Computed values

With DFT-LDA, we obtain for a neutral Sr-on-Pb antisite in SrPb2Te3 in P-3m1 (24-atom cell, from the pure elements) (remark: doubtful: it includes the strain energy of another functional's geometry) an E$_{f}$ of -2.88 eV.
With DFT (PBEsol), we obtain for a neutral Ga vacancy (V$_{Ga}$) (site 4 of 5) in Ga$_{5}$AlP$_{3}$Sb$_{3}$ in Pmm2, No. 25 (24-atom cell, μ$_{i}$ = μ$_{i}$(pure element)) (remark: doubtful) an E$_{f}$ of 3.73 eV.
Calculations on a neutral Fe-on-Ru antisite defect (Fe$_{Ru}$) (site 3 of 3) in Sc$_{6}$Ru$_{5}$Fe in Immm, No. 71 (24-atom cell, μ$_{i}$ = μ$_{i}$(pure element)) with DFT (PBEsol) yield an E$_{f}$ of 0.99 eV.
With DFT (PBEsol), we obtain for a neutral Co vacancy (V$_{Co}$) in Heusler Co$_{2}$MnGa in Fm$\bar{3}$m, No. 225 (32-atom cell, μ$_{i}$ = μ$_{i}$(pure element)) an E$_{f}$ of 1.32 eV.